DFT results

formula & space group & case & method & remark & result \\
\hline
IrSi & Pnma & O trapped at a vacancy of Si, O next to 2 Si and 1 Ir & r²SCAN & not checked against measurements & ZPE-uncorrected E_bind(O_i–vacancy) with attraction taken as positive 1.21 eV; E_b of interstitial O to the vacancy (with ZPE, E_b > 0 for attraction) 1.24 eV \\
amorphous InGaZnO4 of low density (5.24 g/cm³) & - & O atom (of a hydroxyl; neighbours In at 2.14 Å (which has 5 O), In at 2.16 Å (5 O), Zn at 2.26 Å (5 O); H at 0.984 Å; 0.98 Å from the defect) at interstitial H (charge +1; as a hydroxyl; nearest metals In at 2.6 Å, Zn at 2.6 Å, Ga at 2.7 Å, In at 2.8 Å and Zn at 2.8 Å), 1 eV broadening, energy scale calibrated to ZnO's measured peak & r2SCAN with a full core hole & such values missed their lab check; a learned potential made the glass & O K-edge onset energy (σ = 0.25 Mb) 533.55 eV; centre of gravity of the oxygen K-edge X-ray absorption spectrum over 528–548 eV 539.28 eV; energy position of peak 1 of 2 in the O K-edge X-ray absorption near-edge structure 535.4 eV; photon energy of O K-edge absorption peak 2 of 2 538.5 eV \\